We ran r²SCAN on Pb_{Sb} in CsCaSbCl6 (space group P312) (x_Pb = 25%) and found that its length of lattice vector a is 7.084 Å, its unit-cell edge length c is 7.672 Å, its mean dopant-site bond length (CN = 6) is 2.722 Å and its relative change in volume per atom is 0.327 %.